HSE06-D3(BJ)//r²SCAN+rVV10 run on α-quartz SiO₂(101̄0) surface with 7.6 vicinal Si-OH groups per nm², etch step (*O)Si(OH)3 + H2O(g) + H2O(g) → *OH + H2O(g) + Si(OH)4(g) (H2O breaking the last Si-O back bond, with a second H2O as the proton's relay; once the site has reacted with 2 H2O), in-plane cell area of 1.31 nm² (remark: not checked against measurements) finished: E(slab with both reactants co-adsorbed) − E(slab) − ΣE(isolated molecules) = -1.32 eV, energy of the separated products relative to the separated reactants for the best site found = 0.82 eV
RPBE//r²SCAN+rVV10 run on β-Si3N4(0001) with 6.0 F and 6.0 NH per nm², etch step (*N)SiF3 + HF(g) + NH3(g) → *NH + NH3(g) + SiF4(g) (HF breaking the last Si-N back bond, with NH3 as the proton's relay; once the site has reacted with 2 HF), 1.50 nm² cell (remark: not checked against measurements) finished: E(slab with both reactants co-adsorbed) − E(slab) − ΣE(isolated molecules) = -0.63 eV, overall reaction energy (isolated reactants to isolated products) = -1.35 eV, relative energy of the adsorbed product state (separated reactants = 0) = -1.20 eV, desorption energy E_des of both gas-phase products = -0.15 eV